{"compound": "Mg2IrO4", "space_group": "P2/m, No. 10", "method": "DFT-r2SCAN", "mean bond length between the Mg site and its 6 nearest neighbours [Å]": 2.094}